DFT results

At the r²SCAN ΔSCF on r²SCAN+rVV10 geometries level, a Cl atom (bonded to Hf, and to Hf of the surface) of intact adsorbed HfCl4 on amorphous HfO2 surface at a coverage of 6.7 F atoms per nm² (coverage 0.84 per nm²) (remark: not checked against measurements; one small patch, and a learned potential made the glass; the surface is metastable, as it has a lower form; a bond of the surface opens) shows a Cl 2p3/2 core-level shift (CLS) from the line of Cl bound to Hf in gas-phase HfCl4 of -1.94 eV, a ΔBE_initial(Cl 2p3/2) vs. Cl bonded to Hf in HfCl4(g) of -0.81 eV and a screening contribution to the Cl 2p3/2 binding energy shift with respect to Cl bound to Hf in gaseous HfCl4 of -1.13 eV.